Calculated properties

Ca4Ag4Bi3Sb in Pm; TM (remark: doubtful: it includes the strain energy of another functional's geometry); mixing enthalpy with respect to Pnma CaAgSb and Pnma CaAgBi 1.681 meV per atom
Ca4Ag4BiSb3 in Pm; r2SCAN+D3(BJ)-ATM; mixing enthalpy with respect to Pnma CaAgSb and Pnma CaAgBi 1.436 meV per atom
Ca2Ag2BiSb in Pmc21; TM (remark: doubtful: it includes the strain energy of another functional's geometry); mixing enthalpy with respect to Pnma CaAgSb and Pnma CaAgBi 2.362 meV per atom